Calculated properties

Task: estimate the r2SCAN+rVV10 result for ordered Ta0.5Nb0.5Pt in C2/m, no. 12 (remark: doubtful: it includes the strain energy of another functional's geometry).
Answer: mixing energy relative to NbPt and TaPt in the Pmma structure -3.903 meV per atom